Simulation summary

1. monoclinic Ni$_4$Pt$_3$ (space group C2/m), antiferromagnetic order between adjacent (010) planes: r²SCAN maximum local spin moment 0.909 μ_B